According to r2SCAN meta-GGA, the Sr-Ca-Ag compound SrCaAg₂ (space group P4/mmm) has a D(EF) of 0.77 per eV per atom.